Simulation summary

Crystal; Space group; Functional; Remark; Enthalpy of mixing ΔH_mix from the Fm-3m end members Ba2SnPbO6 and Sr2SnPbO6 [meV/atom]
Ba1 O6 Pb1 Sn1 Sr1; #216; DFT-PBEsol; doubtful: the cell and its end members may not have kept one structure; 2.920